First-principles data

At the r2SCAN with half a core hole level, an O atom (neighbours Ga at 1.82 Å (which has 4 O), Zn at 2.04 Å (3 O), In at 2.10 Å (5 O); 2.38 Å from the defect) at an O vacancy (charge +2; the missing O was bonded to 2 In, 1 Ga and 1 Zn; nearest metals Zn at 1.8 Å, Ga at 2.5 Å, In at 2.6 Å, In at 2.7 Å and Zn at 3.5 Å) in amorphous multicomponent oxide with In, Ga and Zn cations in a mole ratio of 4:2:3 (1 eV broadening, energy scale calibrated to ZnO's measured peak) (remark: not checked against measurements; a learned potential made the glass; the structure isn't a minimum in HSE06) shows a peak cross-section of the O K-edge absorption (1st of 4 peaks) of 0.84 Mb, a peak cross-section of the O K-edge absorption (2nd of 4 peaks) of 1.05 Mb, a peak cross-section of the O K-edge absorption (3rd of 4 peaks) of 1.07 Mb and a peak cross-section of the O K-edge absorption (4th of 4 peaks) of 0.67 Mb.
At the rev-vdW-DF2 level, substitutional P at a top-layer Si site of Ni/Si-terminated NiSi(010) (axes b < a < c) (remark: this method missed its lab check on pure metals; run without spin, though it may be magnetic) shows a substitution energy (P taken from gaseous PH3 minus 3/2 H2, Si returned to solid Si) of -0.72 eV and a segregation energy (from the like site 5.0 Å deep, negative if this site is favored) of -0.53 eV.
According to rev-vdW-DF2//r2SCAN+rVV10, the removal of one surface atom as CF4(g) on (0001) surface of 4H-polytype SiC after F displaces 12.2 OH per nm² from an adlayer of one OH on each top Si (0.98 nm² cell) (remark: not checked against measurements; a rebuilt layer, which a real surface needn't reach; an upper bound; on the hexagonally stacked one of this polytype's two terraces; the starting surface has a lower form) has a removal energy (at the easiest site found, with any ligands taken from the surface) of 14.21 eV.
At the r2SCAN+rVV10 level, the reaction Si-H + H2 → Si-H + H2 of one molecule with one Si-H bond in hydrogenated amorphous SiC with 42 atomic percent hydrogen (simulated as Si₄₀C₄₄H₆₀) (at one 1.48 Å bond picked as typical, with the attacked Si bonded to H at 1.48, C at 1.84, C at 1.88 and C at 1.95 Å, and the leaving H to 1 Si) (remark: this method missed its lab check on reaction energies; the glass is a bond-switching model; an exchange, so it measures only a rearrangement of the glass) shows a free energy of reaction (each gas at 1 bar, with the by-product removed to the gas, 25 °C) of 0.00 eV, a free energy of reaction (each gas at 1 bar, with the by-product removed to the gas, 400 °C) of 0.00 eV and a free energy of reaction (each gas at 1 bar, with the by-product removed to the gas, 900 °C) of 0.00 eV.
According to PBEsol (partly with r2SCAN force constants) + T-matrix and Boltzmann transport, the point defect Si_Hf in monoclinic hafnium dioxide (P2₁/c, monoclinic) (charge -2, no free-carrier scattering, averaged over directions) (remark: the same calculation in r2SCAN missed its lab check on dopants that give free carriers; the defect's scattering is probably a little low; the host's anharmonic force constants fit less well than usual) has a lattice thermal conductivity at 300 K (1e17 defects/cm³) of 13.1 W/(m K), a lattice thermal conductivity at 300 K (1e18 defects/cm³) of 13.1 W/(m K), a lattice thermal conductivity at 300 K (1e19 defects/cm³) of 12.8 W/(m K), a lattice thermal conductivity at 300 K (1e20 defects/cm³) of 10.8 W/(m K) and a lattice thermal conductivity at 300 K (1e21 defects/cm³) of 5.73 W/(m K).
At the LC-ωPBE level, a threefold-coordinated Si atom with one dangling bond and three Si neighbours, near the interface between Al₂O₃ and Si(001) (0.5 Å into the Si from interface 2, the lower (001) face of Si against Al2O3, total charge 0, reaction: Si• + H2O → Si-OH + H) (remark: one path at one site in one model; the released atom ends up bonded, not free; an end point may not be fully relaxed; the path dips below its start; not checked against measurements) shows a forward barrier of 1.02 eV.
At the r2SCAN-D4//ωB97X-D3(BJ) level, the gas-phase dissociation SiMe2(NCO) → SiMe(NCO) + CH3 (remark: not checked against measurements) shows a bond dissociation energy at 0 K of 2.52 eV.
According to binary-encounter-Bethe (BEB) theory on Hartree-Fock orbitals with an ωB97M-V threshold, gaseous Si(vinyl)F3 (name: trifluoro(vinyl)silane) (remark: not checked against measurements) has a peak total electron-impact ionization cross section of 8.94 Å² and an electron energy at the peak of the ionization cross section of 98 eV.